First-principles data

| Crystal | Symmetry | Method | Mean atomic volume [Å³/atom] |
|---|---|---|---|
| TiZr3SSe7 | P3m1 | optB88-vdW | 24.8 |